First-principles data

At the HSE06 hybrid DFT level, a (110) film of ScPd (about 9 Å thick, with Zr for the outermost Sc) shows a calculated band-gap energy of 0.00 eV. At the r2SCAN meta-GGA level, a (100) slab of Cd2ZnS2Te (space group Imm2) (4.1 Å thick layer) shows an E_vac − E_VBM of 5.73 eV. According to DFT-LDA, a (010) slab of TiRh6Al5 (space group Cmmm) (6.3 Å thick layer) (remark: doubtful) has a N(E) within ~0.2 eV of E_F of 0.697 states/eV per atom. According to HSE06 hybrid DFT, a (100) slab of LuBiO3 (space group Pnma) (9.1 Å thick layer) has an EA of 2.91 eV.